We ran PBEsol on r2SCAN+rVV10 geometries on a free-standing (111) slab of polar orthorhombic (Pca21) HfO2 with 8 cation layers (polar axis [001], F-substituted surfaces, 4 O per 45 Å² on each face exchanged for 2 F apiece) (remark: not checked against measurements) and found that its electron potential energy in vacuum outside the positive polar surface minus that outside the negative one is -1.75 eV.